First-principles data

bare TiN(100) versus amorphous HfO2 with 6.7 OH per nm², initial uptake of TiCl4 with no inhibitor, precursor at 10 Pa
functional: transition-state theory on r2SCAN+rVV10 (no better than guessing on published processes)
remark: this method missed its lab check on sticking probabilities; first steps on ideal surfaces, not a film's selectivity; one patch of a glass that a learned potential made; this approach missed its lab check on selectivity; uptake on HfO2 may be too high; uptake on TiN(100) may be too high
lg of the uptake rate on TiN(100) relative to that on HfO$_{2}$, at 150 °C: 0.0
lg of the uptake rate on TiN(100) relative to that on HfO$_{2}$, at 250 °C: 0.0
lg of the uptake rate on TiN(100) relative to that on HfO$_{2}$, at 350 °C: 0.0